First-principles data

r²SCAN gives the (301) surface of Al7Ti8SbN16 [P-1] a work function of 2.74 eV.
r²SCAN gives the (201) surface of YPtGe [Pnma] a work function of 3.56 eV.
r²SCAN gives a Ta$_4$MoFe(103) slab [P4/mmm, #123] a work function of 4.69 eV.
r²SCAN gives the (201) surface of Sr8Mn2FeN8 [C2/m] a work function of 1.95 eV.
r²SCAN predicts that the (110) surface of Sc2Co5GaB2 [P4/mbm] has a work function of 4.08 eV.
r²SCAN predicts that a SrRh$_2$Ga$_2$(110) slab [Fddd, #70] has a work function of 3.68 eV.
r²SCAN gives a Fe$_5$Ni$_2$(107) slab [I4/mmm, #139] a work function of 4.84 eV.
r2SCAN+rVV10 gives a NbRhSi(111) slab [Pnma, #62] a work function of 4.53 eV.
PBEsol predicts that a Ta$_3$Ge$_2$(111) slab [P4/mbm, #127] has a work function of 4.64 eV.
r²SCAN gives a Co$_2$ZnSi(331) slab [Fm-3m, #225] a work function of 4.56 eV.
r²SCAN predicts that the NpRuGa2(120) surface [No. 11] has a work function of 3.82 eV.
r²SCAN predicts that a Pd$_6$CuTe(112) slab [C2/m, #12] has a work function of 4.88 eV.
r²SCAN gives an Au$_2$TiAl(331) slab [Fm-3m, #225] a work function of 4.55 eV.
r²SCAN predicts that the (110) surface of Nb6OsPt [Pm-3] has a work function of 3.94 eV.
PBEsol predicts that the (010) surface of Zr4N [Cmce] has a work function of 3.43 eV.
r²SCAN gives a Ta$_4$Nb$_2$W$_3$(10-10) slab [P-3m1, #164] a work function of 3.90 eV.